{"compound": "hcp Mg", "space_group": "P63/mmc", "method": "SCAN", "unit cell dimension a [angstrom]": 3.156, "lattice parameter c [angstrom]": 5.216, "measured": "a = 3.21, c = 5.21 Å (cph)"}